| Crystal | System | Functional | Remark | Maximum cross-section σ_max of the 1st of 3 O K-edge absorption peaks [Mb] | O K-edge XANES peak height (absolute cross section, 2nd of 3 peaks) [Mb] | O K-edge XAS peak height (absolute cross section, 3rd of 3 peaks) [Mb] |
|---|---|---|---|---|---|---|
| a-InGaZnO₄ model prepared by cooling at 270 K/ps | O atom (of a hydroxyl; neighbours Ga at 1.92 Å (which has 4 O), Zn at 2.17 Å (4 O), In at 2.19 Å (6 O); H at 0.989 Å; 0.99 Å from the defect) at interstitial H (charge +1; as a hydroxyl; nearest metals Ga at 2.4 Å, Zn at 2.6 Å, Ga at 2.6 Å, In at 2.7 Å and In at 2.7 Å), spectrum broadened by 1 eV, photon energies calibrated using the experimental ZnO peak | r2SCAN with a full core hole | not checked against measurements; a learned potential made the glass | 1.09 | 1.05 | 1.02 |